DFT results

Task: estimate the DFT (r2SCAN) result for the (10-14) facet of rhombohedral LiNbF6 in R-3 (a half layer of F termination above a half layer of F and LiNbF2).
Answer: surface energy γ 0.24 J m-2

Q: What does DFT (r2SCAN) give for the (001) facet of orthorhombic BaCu3O4 in Cmmm (a half layer of Ba termination above Cu3O4)?
A: The surface energy γ is 0.59 J m-2.

Q: What does DFT (r2SCAN) give for the (201) facet of melilite-type Ba2CuGe2O7 (O termination above O, O, O, Ge, Ge and Ba2O)?
A: The surface energy γ is 0.71 J m-2.

Q: What does DFT (r2SCAN) give for the (100) facet of orthorhombic BiCuPdS3 in P2_12_12_1 (Bi termination above Cu, a half layer of S, Bi, 2 Pd, Cu and 6 S)?
A: The surface energy γ is 0.54 J m-2.

Q: What does DFT (r2SCAN) give for the (100) facet of triclinic Ba2V2O7 in P-1 (a half layer of O termination above O)?
A: The surface energy γ is 0.46 J m-2.

Task: estimate the DFT (r2SCAN) result for the (112) facet of orthorhombic Mg2In3Sn3 in Pmmm (Mg2In3Sn3 termination above Mg2In3Sn3).
Answer: surface energy γ 0.38 J m-2

Q: What does DFT (r2SCAN) give for the (010) facet of monoclinic LaSiP3 in P2_1/c (P termination above La)?
A: The surface energy γ is 0.95 J m-2.

Q: What does DFT (r2SCAN) give for the (110) surface of pyrite-type ZnSe2 in Pa-3 (ending in Se over Zn2Se2)?
A: The surface energy γ is 0.43 J m-2.

Task: estimate the DFT (r2SCAN) result for the (100) surface of B2 RhAl in Pm-3m (ending in half a plane of Rh over Al).
Answer: surface energy γ 2.71 J m-2

Q: What does DFT (r2SCAN) give for the (101) facet of orthorhombic La2CrN4 in Pnma (2 N termination above La)?
A: The surface energy γ is 1.11 J m-2.

Q: What does r2SCAN+rVV10 give for the (100) facet of monoclinic C2H6O6P2Pu in P2_1/c (H termination above 2 H)?
A: The surface energy γ is 0.11 J m-2.

Task: estimate the r2SCAN+U result for the (100) facet of cubic Tl4SrMn3F12 in Im-3m (a half layer of Tl4F2 termination above F).
Answer: surface energy γ 0.35 J m-2

Q: What does DFT (r2SCAN) give for the (100) surface of TaNb4Se2S2 in C2/m (ending in S over Nb)?
A: The surface energy γ is 0.92 J m-2.

Q: What does DFT (r2SCAN) give for the (110) facet of cubic IrSn2 in Fm-3m (a half layer of IrSn2 termination above IrSn2)?
A: The surface energy γ is 0.97 J m-2.

Task: estimate the DFT (r2SCAN) result for the (0001) facet of trigonal Cu3PO4 in P-3m1 (3 O termination above 3 Cu).
Answer: surface energy γ 0.18 J m-2

Q: What does DFT (r2SCAN) give for the (110) surface of Ca2Ir3Al9 in Cmcm (ending in Al over CaIr2Al5)?
A: The surface energy γ is 1.59 J m-2.

Q: What does r2SCAN+U give for the (001) facet of tetragonal Fe2GeO4 in I4_1/a (a half layer of Fe2O4 termination above Ge, Fe2O4 and Ge)?
A: The surface energy γ is 1.16 J m-2.

Task: estimate the DFT (r2SCAN) result for the (001) facet of monoclinic Ag2Cu2TeO6 in C2/m (a half layer of Ag termination above 2 O).
Answer: surface energy γ 0.78 J m-2

Task: estimate the DFT (r2SCAN) result for the (0001) facet of rhombohedral MgIr3Si7 in R-3c (a half layer of Mg termination above 3 Si).
Answer: surface energy γ 1.56 J m-2

Task: estimate the DFT (r2SCAN) result for the (100) surface of TbCu4Ag in F-43m (ending in half a plane of Ag over 2 Cu).
Answer: surface energy γ 1.50 J m-2

Task: estimate the DFT (r2SCAN) result for the (001) facet of tetragonal Ti4TaN4 in I4/m (Ti4TaN4 termination above Ti4TaN4).
Answer: surface energy γ 1.65 J m-2

Q: What does r2SCAN+rVV10 give for the (-111) facet of triclinic C4H14Br4N2Pb in P-1 (Br termination above HBr, 4 H, H2Br, H, C, HBr, N and C2NH3)?
A: The surface energy γ is 0.23 J m-2.

Q: What does DFT (r2SCAN) give for the (100) surface of Mg8Ga in I4/mmm (ending in half a plane of Mg2Ga over 2 Mg)?
A: The surface energy γ is 0.75 J m-2.

Q: What does DFT (r2SCAN) give for the (001) facet of orthorhombic Ca2Ge in Pnma (Ca termination above Ge)?
A: The surface energy γ is 0.72 J m-2.